DFT results

The (0 1 0) surface plane of MnBiS2Cl (Pnma, #62) (d_slab = 3.8 Å) was studied in DFT (PBEsol) (remark: not the ground state), where its electron affinity equals 4.49 eV.
Within r2SCAN+rVV10, a neutral Te-on-Se antisite in Pb2CdSe2Te (Immm) (30-atom cell, from the pure elements) is found to have a defect formation energy of 0.44 eV.
Cr at the Si position (CrSi) in high-temperature BaSiO3 (1 in every 8 substituted) was studied in DFT (PBEsol), where its substitution energy equals 3.46 eV.
A neutral Zr monovacancy (VZr) in MgZrPdCu (F-43m, #216) (pure-element reservoirs, 32-atom supercell) was studied in MS1 (remark: doubtful: it includes the strain energy of another functional's geometry), where its defect formation energy equals 2.90 eV.
The (0 1 0) surface plane of LiMnF4 (P2_1/c, #14) (d_slab = 4.6 Å) was studied in hybrid DFT (HSE06), where its largest spin moment on one atom equals 3.407 μB.
Cd at the Mg position (CdMg) in Mg2PdNi (P4/mmm, #123) (1 in every 16 substituted) was studied in hybrid DFT (HSE06), where its density of states within about 0.4 eV of the Fermi level equals 0.271 states/eV per atom.
Within BEEF-vdW, ordered Sn0.375Ge0.25Si0.375 (Pmm2, #25) is found to have a calculated gap between filled and empty levels of 0.000 eV.
Within DFT (r2SCAN), the (010) surface of Hf3P (Cmcm) (10.2 Å film) is found to have a surface energy of 2.03 J/m2.
The (1 0 1) surface plane of Ag4SnSb (P4/mmm, #123) (d_slab = 13.6 Å) was studied in DFT-LDA, where its work function equals 4.71 eV.
Within hybrid DFT (HSE06), Pd4Al7Co (Fd-3m, #227) (two widely spaced dopants) is found to have a density of states within about 0.4 eV of the Fermi level of 0.289 states/eV per atom, a spin polarisation near the Fermi level of 5.29 %, a net spin moment of the cell of 4.043 μB and a largest spin moment on one atom of 2.094 μB.
ReMoVSe5Te (Cm, #8) was studied in r2SCAN+D3(BJ), where its volume equals 21.1 Å³/atom.
The (1 0 0) surface plane of ordered Mg0.5Zn0.5O (P-4m2, #115) (d_slab = 14.6 Å) was studied in r2SCAN+D3(BJ)-ATM, where its ionization energy equals 5.76 eV.
Within DFT (r2SCAN), the (100) surface of CeCoSb2 (P4/nmm) (6.5 Å film) (remark: doubtful: it includes the strain energy of another functional's geometry) is found to have a surface energy of 1.07 J/m2.
Within DFT (r2SCAN), the (0 1 0) surface plane of Ga2Si2O7 (P2_1/c, #14) (d_slab = 4.7 Å) is found to have an electron affinity of 4.60 eV.
V8Mo4Cr (C2/m, #12) was studied in DFT (PBEsol), where its elastic Debye temperature equals 380.1 K.
Within DFT (r2SCAN), Zr5RuCo4 (P4/mmm) is found to have a lattice constant a of 3.221 Å, a lattice constant c of 16.10 Å, a density of 7.885 g/cm³, a mean distance to the nearest neighbour of 2.785 Å and a shortest distance between two atoms of 2.781 Å.